- Li5NI2 in Immm, at the lattice parameters of Li5NBr2: HSE06 calculated band gap 3.31 eV
- TiFe5 in F-43m: PBEsol+DMFT calculated band gap 0.00 eV
- In2Al5P6As in R3m: HSE06 calculated band gap 1.97 eV
- LaZnPTe in R-3m: HSE06+D3(BJ) calculated band gap 0.53 eV